formula, symmetry, case, theory, result
GaSBr, -, "sheet, on the lattice of CrSBr", DFT (PBEsol), computed E_gap 1.01 eV
ordered Sn0.5Ge1.5SiN4, No. 44, (001) in-plane biaxial strain of +2%, DFT (PBEsol), maximum first-shell bond length around silicon 2.001 Å; perpendicular strain ε⊥ along the (001) normal -1.895 %